amorphous Al2O3 film surface with an areal OH density of 7.2/nm², reaction O-H* + MoCl5 → O-MoCl4* + HCl at a full inhibitor layer of butanoic acid (bound by nPrCOOH + OH* → C4H7O2* + H2O; 4.5 per nm²), A = 1.11 nm², P = 10 Pa; transition-state theory on r2SCAN+rVV10 (remark: not checked against measurements; from a constrained structure, not a true saddle; one patch of a glass that a learned potential made; the final products' energy is unknown; the slab has a lower form; with estimated vibrations); log10 of the net rate per site in s⁻¹, ignoring competing reactions (250 °C): -32.7; log10 of the net rate per site in s⁻¹, ignoring competing reactions (400 °C): -26.0; log10 of the net rate per site in s⁻¹, ignoring competing reactions (550 °C): -21.7
a-InGaZnO4 (low density, 4.75 g/cc), Zn atom (bonded to 4 O; 3.63 Å from the defect) at interstitial H (charge -1; as a hydroxyl; nearest metals Zn at 2.5 Å, Zn at 2.5 Å, Zn at 3.2 Å, Ga at 3.6 Å and In at 3.6 Å); r2SCAN (remark: such values missed their lab check; a learned potential made the glass; metals trap two of the electrons, and in HSE06 such forms are almost never as stable as charge +1); quadrupole coupling C_Q of ⁶⁷Zn: -15.3 MHz; field-gradient asymmetry η: 0.39
am-HfO2 with a surface OH concentration of 6.7 per nm², O atom (bonded to C, and to Hf of the surface) of intact adsorbed acetic acid, surface coverage 0.84 nm⁻²; r2SCAN ΔSCF on r2SCAN+rVV10 geometries (remark: its lab check passed, but had no case like this; one small patch, and a learned potential made the glass); core-level O 1s binding energy (from the vacuum level of the adsorbate-free surface, calibrated to one measured line): 537.33 eV; core-level O 1s binding-energy shift (relative to the substrate's own line): 2.98 eV; initial-state part of the O 1s shift (relative to the substrate's own line): 1.72 eV; final-state (screening) part of the O 1s shift (relative to the substrate's own line): 1.26 eV
MnP-type NiSi (111) twin boundary with Cl in place of Si, number of solute atoms per unit GB area = 2.63 nm⁻²; r2SCAN + Landauer transport (remark: this method missed its lab check on pure metals' clean boundaries; may not be converged); specific resistance added to the clean boundary's: 0.63 fΩ m²; specific resistance: 2.18 fΩ m²; mean electron reflection probability: 57.2 %; Landauer conductance per area: 0.2620 ×10¹⁵ S/m²